First-principles data

compound	system	theory	remark	result
gaseous Ga(NEtMe)2	name: bis(ethylmethylamido)gallium	G0W0@ωB97X-D3(BJ)//ωB97X-D3(BJ)	not checked against measurements	ionization energy of occupied level 1, counted from the highest, degenerate levels grouped 7.2 eV; ionization energy of occupied level 2, counted from the highest, degenerate levels grouped 7.9 eV; ionization energy of occupied level 3, counted from the highest, degenerate levels grouped 8.3 eV; ionization energy of occupied level 4, counted from the highest, degenerate levels grouped 8.6 eV; ionization energy of occupied level 5, counted from the highest, degenerate levels grouped 10.8 eV; ionization energy of occupied level 6, counted from the highest, degenerate levels grouped 11.1 eV
HfO₂ on (001) silicon	O atom (bonded to 3 Hf at 2.08 to 2.12 Å; 3.1 Å from the defect's centre; 2.4 Å into the amorphous HfO2 from the interface) at a Si dangling bond (backed by three Si) with added F (charge 0; 0.1 Å into the amorphous HfO2 from the interface) in a stack	PBEsol ΔSCF on HSE06 geometries	atoms' shifts narrowly missed their lab check; one small model of the interface	oxygen 1s binding energy minus its average over the interior of the amorphous HfO₂ lacking the defect -0.13 eV; initial-state component of the O 1s binding-energy shift, referenced to the average peak position inside the pristine a-HfO₂ -0.05 eV; O 1s CLS, screening part (ref. mean line inside defect-free a-HfO₂) -0.08 eV
amorphous Ga2O3	O atom (bonded to 3 Ga; 3.00 Å from the defect) at an O vacancy (charge 0; the missing O was bonded to 3 Ga; nearest metals Ga at 1.4 Å, Ga at 1.6 Å, Ga at 2.3 Å, Ga at 3.1 Å and Ga at 3.6 Å)	HSE06 on r²SCAN geometries	such values missed their lab check; a learned potential made the glass	C_Q(¹⁷O) 5.10 MHz
α-cristobalite SiO₂(101) at a hydroxyl coverage of 4.9 nm⁻² (one OH per silanol Si)	reaction O-H* + Ti(C5Me5)(OMe)3 → O-Ti(C5Me5)(OMe)2* + MeOH (first ligand exchange), 1.63 nm² supercell	HSE06-D3(BJ)//r²SCAN+rVV10 with a ωB97M-V cluster correction	r2SCAN+rVV10 missed its lab check on barriers	activation energy Ea measured from the adsorbed state 0.40 eV; energy of the activated complex with the isolated reactants taken as zero -0.92 eV; ΔE‡_rev (adsorbed products → TS) 0.79 eV; overall ΔE‡ including the desorption step (greatest rise from any state to any that follows it) 0.50 eV
slab model of the tetragonal ZrO₂ (001) surface (P42/nmc, free-standing, 6 cation layers)	Miller indices referred to a 3.6 × 3.6 × 5.2 Å cell, clean surface	r²SCAN+rVV10	not checked against measurements; it may have no barrier to the lower form; only metastable	surface energy σ (mean of both faces) 1.6 J/m2; excess energy over the monoclinic bulk crystal (space group P21/c) 504.2 meV per cation; ΔE above the lowest-energy configuration found for the same film 9 meV per cation; absolute electrostatic potential energy difference between the vacuum regions on either side of the slab 0.00 eV
diffusion of the Ir vacancy along the coincidence interface of IrAl(110) with O-terminated α-quartz SiO2(0001)	matched at 10:6 surface cells, rotated by 0°, SiO2 strained by 1.4% and -0.6%	DFT-r2SCAN	this method missed its lab check; an idealized interface	segregation energy relative to the same defect in bulk IrAl (negative = favourable) -0.31 eV
α-AlF3(01-12) at its sixfold site	reaction Al* + 3 F* + HCOOH(g) → Al vacancy + AlF2(HCOO)(g) + HF(g) at a top Al atom (originally bonded to 6 F), 1.92 nm² cell	r²SCAN+rVV10	this method missed its lab check on which materials etch	total reaction energy per atom removed 5.40 eV
GeO₂ glass	reaction Ge-O + HCl → Ge-Cl + H-O of one molecule with one Ge-O bond, at the transition state of one 1.74-Å bond, selected as giving a low product energy, whose attacked Ge carries 4 O and whose leaving O carries 2 Ge set at 136° to the bond	r²SCAN+rVV10	a learned potential made the glass; the attacked bond doesn't fully break	imaginary normal-mode frequency with the remainder of the glass matrix immobilized 603 cm^-1; Ge(attacked)–O(leaving) distance 1.85 angstrom; interatomic distance from the attacked Ge center to the Cl of the reacting molecule 2.63 angstrom; distance between the Cl of the molecule and the transferred H 1.53 angstrom; leaving O–transferred H separation 1.24 angstrom